Computed values

crystal	symmetry	system	functional	remark	change of the net moment by a vacancy [μB]
ZrCu4Ag	F-43m	neutral Cu vacancy	GGA-PBEsol	-	0.00
Hg3SeS2	#9	neutral Hg vacancy (V_Hg)	r²SCAN	-	0.00
Sn3AuCa3	#12	neutral Sn vacancy (V_Sn)	r²SCAN	-	0.00
Pd5La3Si	#74	neutral Pd vacancy (V_Pd)	r²SCAN	-	0.00
Ge5Te6	#166	neutral Ge vacancy (V_Ge)	r2SCAN+D4	-	0.00
LaKSiSe4	#4	neutral Se vacancy (V_Se)	r2SCAN+rVV10	-	0.00
AgSc4S2	#63	neutral S vacancy (V_S)	r²SCAN	-	0.00
Zr6Si2O15	Cm	neutral O vacancy	r²SCAN	-	0.00
Cd3Mg2Se5	#119	neutral Se vacancy (V_Se)	r2SCAN+rVV10	-	0.00
Sn2Pt3Sb4	#6	neutral Sb vacancy (V_Sb)	r²SCAN	-	0.00
calcite-type ScBO3	R-3c	neutral Sc vacancy	r²SCAN	-	3
Rh3Cr2	#139	neutral Rh vacancy (V_Rh)	r2SCAN+rVV10	-	0.52
Al2GeS	I-42d	neutral S vacancy	r²SCAN	-	0.00
Nb2Cu3O8	#2	neutral O vacancy (V_O)	r²SCAN	-	0.00
InLuO3	#185	neutral Lu vacancy (V_Lu)	r²SCAN	-	1
Hf5ScN4	#12	neutral N vacancy (V_N)	r²SCAN	-	0.00
Ca2BiO2(AsO4)	Cmc21	neutral O vacancy	r2SCANh	-	0.00
n = 3 Ruddlesden-Popper Ti3Ca4O10	-	neutral O vacancy (V_O)	r²SCAN	-	0.10
Pd2LaSb2	#129	neutral Sb vacancy (V_Sb)	r²SCAN	-	0.00
CdMg3Se4	#215	neutral Se vacancy (V_Se)	r2SCAN+rVV10	-	0.00
WTaAgO6	#146	neutral O vacancy (V_O)	r²SCAN	-	0.00
AgTmTe2	#164	neutral Te vacancy (V_Te)	r2SCAN+rVV10	4f moments left out	0.00
BiLiSiO4	#62	neutral Si vacancy (V_Si)	r²SCAN	-	2
AlGa4Sb5	#160	neutral Ga vacancy (V_Ga)	r2SCAN+rVV10	-	0.00